DFT results

HSE06 predicts that trigonal TaSi$_2$C$_3$ (P3m1, trigonal) (+1% uniaxial strain along [0001]) (remark: without LO-TO splitting) has a highest phonon wavenumber at q = 0 (without LO–TO splitting) of 803 1/cm.